Q: What does HSE06 give for near-interfacial O_i defect in an a-La2O3/a-SiO2 stack (interface 1, depth 3.3 Å into a-La2O3, CN(La) = 3 and CN(O) = 1 for charge 0, CN(La) = 4 for charge -2) (remark: one site in one model; a metastable level; the defect moves or rebonds away from this site; not converged with the cell's size; this method missed its lab check; includes rebonding)?
A: The vertical charge transition level above the VBM of amorphous La2O3 (charge -1 → -2) is 2.94 eV, the Franck-Condon relaxation energy in charge state -2 after the vertical transition from -1 is 1.74 eV, the vertical charge transition level above the VBM of amorphous La2O3 (charge -2 → -1) is -0.08 eV, the Franck-Condon relaxation energy in charge state -1 after the vertical transition from -2 is 1.28 eV and the ΔQ = (Σ m_i ΔR_i²)^½ between charge states -1 and -2 is 7.0 amu^½ Å.

Task: estimate the HSE06 result for V_O defect in the interface region of a-La2O3 on a-HfO2 (layer: amorphous La2O3, distance from interface 2: 0.4 Å, bonded atoms: 1 Hf + 3 La) (remark: one site in one model; the defect moves or rebonds away from this site; a lower structure may be missing; this method missed its lab check; includes rebonding).
Answer: vertical charge transition level above the VBM of amorphous La2O3 (charge +2 → +1) 4.33 eV, vertical charge transition level above the VBM of amorphous La2O3 (charge +1 → +2) 2.13 eV and ΔQ = (Σ m_i ΔR_i²)^½ between charge states +2 and +1 8.2 amu^½ Å